PBE run on (100) C5Pb2Si3 surface (space group C2, no. 5), slab thickness = 7.5 Å finished: mean nearest-neighbour distance = 1.885 Å, distance between the top and bottom atomic planes of the slab = 8.257 Å, minimum distance between any two atoms = 1.538 Å
PBE run on WRuO4 (space group Cmmm) finished: D(E) averaged from about 0.2 eV below to about 0.2 eV above EF = 0.453 states/eV per atom
PBEsol run on FeIn2O4 (space group Fd-3m, no. 227) finished: largest local magnetic moment (spin contribution) = 3.496 μ_B
PET-MAD-S 1.6 (machine-learned potential) run on (11-20) ordered W0.5Mo0.5N surface (space group P3m1, no. 156), slab thickness = 7.3 Å finished: surface energy = 1.4 J/m²
PBE+D3 run on C3GeSi6 (space group Cm, no. 8), neutral silicon vacancy defect (site 5 of 6), relative to the pure elements, supercell of 30 atoms (remark: doubtful: it includes the strain energy of another functional's geometry) finished: E_f = 1.2 eV
r2SCAN+D3(BJ) run on HfSSe (space group P2/m) finished: hole effective mass mh* harmonically averaged over directions = 0.295 m₀
PET-OMat-S (machine-learned potential) run on Zn6S5Te (space group P3m1), Cu substituting for Zn (site 2 of 6), 1 in 18 finished: ΔE_sub = 1.1 eV
PBE run on CuI2O2Sr2, substitutional lanthanum on the strontium site in a sheet, doped with 25% lanthanum finished: thickness excluding van der Waals radii = 6.874 Å, ⟨dNN⟩ (dopant site, 4-fold coordination) = 2.442 Å, per-atom area change ΔA/A0 = 2.251 %
PET-OMat-S (machine-learned potential) run on (001) rock-salt OZn surface (space group Fm-3m, no. 225), slab thickness = 6.4 Å finished: surface energy = 0.6 J/m²
PBEsol run on (11-20) FeTe2Zn surface (space group P-3m1, no. 164), slab thickness = 6.3 Å (remark: doubtful) finished: surface energy = 0.7 J/m²
LAK run on (10-10) wurtzite AlP surface, slab thickness = 10.0 Å (remark: doubtful: it includes the strain energy of another functional's geometry) finished: surface energy = 1.0 J/m²
PBEsol run on Al7MnZr4 (space group Amm2, no. 38) finished: volume per atom = 17 Å^3/atom
PBEsol run on ordered Zr0.5Ti0.5O2 (space group P21, no. 4) finished: minimum distance between any two atoms = 1.867 Å
AM05 run on CN2Ti3 (space group P-3m1, no. 164) finished: D(E) averaged from about 0.4 eV below to about 0.4 eV above EF = 0.367 states/eV per atom
PBE run on NbSiC2 (space group R3m), (11-20) surface, 9.6 Å film finished: WF = 3.9 eV
PET-MAD-S 1.6 (machine-learned potential) run on Si2CGe (space group R3m), neutral Ge-on-Si antisite (4-fold site), 28-atom cell, from the pure elements finished: E_f = 0.6 eV